Calculated properties

## francium titanium bromide (FrTi₂Br₇) [#11]
r2SCAN+U+rVV10 results
formation energy: -1.59 eV per atom

## sodium thallium cadmium chloride (NaTl₂CdCl₅) [#36]
r2SCAN+rVV10 results
volume: 27.0 Å³ per atom

## lithium osmium technetium oxide (Li₄OsTcO₆) [#5]
DFT-r2SCAN results
electron density of states mass: 21 m_e
effective density of conduction states at 300 K: 2.4e+21 per cm³
distance to the next conduction band of its spin: 0.34 eV
hole mass: 27 m_e
hole density of states mass: 21 m_e
effective density of valence states at 300 K: 2.5e+21 per cm³

## Mg6Pt5 [Cmmm]
DFT-r2SCAN results
unscreened plasma energy of free electrons: 5.37 eV
least unscreened plasma energy over polarisations: 3.86 eV
lowest plasmon: 15.38 eV
plasmonic quality −ε1/ε2 at 633 nm: 0.76
sunlight absorbed by an opaque piece: 29 %
daylight through a 10 nm film: 32 %